A neutral vacancy on the Al sublattice (VAl) (site 2 of 2) in Ti-Al compound TiAl2 (space group P63/mmc) (cell size N_atoms = 36) was studied in HSE06 hybrid DFT, where its density of states within about 0.4 eV of the Fermi level equals 0.445 states/eV per atom.

Substitutional Co on the Ni site (CoNi) in ytterbium nickel antimonide (YbNiSb) (space group F-43m) (sublattice concentration 1/8) was studied in r2SCAN+SOC (remark: 4f moments left out), where its density of states within about 0.4 eV of the Fermi level equals 0.869 states/eV per atom, its net spin moment of the cell equals 3.374 μB, its largest spin moment on one atom equals 1.753 μB and its largest orbital moment on one atom, in size equals 0.139 μB.

Within HSE06 hybrid DFT, a neutral vacancy on the Ge sublattice (VGe) (site 2 of 2) in zirconium germanide (Zr2Ge) (space group P31m) (cell size N_atoms = 27) is found to have a density of states within about 0.4 eV of the Fermi level of 0.489 states/eV per atom.

Substitutional Mg on the Sc site (MgSc) in Sc-Mn-Al compound Sc2Mn3Al (space group R-3m) (sublattice concentration 1/8) was studied in HSEsol (remark: doubtful: the cell isn't fully relaxed), where its density of states within about 0.4 eV of the Fermi level equals 0.499 states/eV per atom.